Simulation summary

According to rVV10, MoW3S12 [P4] (remark: doubtful: the cell and its end members may not have kept one structure) has an alloy formation enthalpy from the P4/ncc parent compounds WS3 and MoS3 of 0.068 meV atom⁻¹.